Calculated properties

monoclinic PbGe₅ (space group #4), +2% biaxial strain parallel to (001), zero out-of-plane strain by PBEsol → mean nearest-neighbour (NN) spacing 2.557 angstrom, shortest Pb nearest-neighbour distance 2.807 angstrom, longest Pb bond length in the first coordination shell 2.869 angstrom
orthorhombic WMoIr₂Co₄ (space group #38), [001], [100] shear strain component = +1.2% by PBEsol → mean nearest-neighbour (NN) spacing 2.532 angstrom, shortest Ir nearest-neighbour distance 2.539 angstrom, longest Ir bond length in the first coordination shell 2.711 angstrom